Computed values

crystal & space group & functional & remark & result \\
\hline
Nd[B(OH)4](SO4)·2H2O & P21/m & r2SCAN+rVV10 & 4f levels left out & calculated Eg (direct) 6.16 eV \\
MnSb2F12 & P-1 & HSE & - & calculated Eg (direct) 4.63 eV; calculated Eg (with SOC) 4.63 eV \\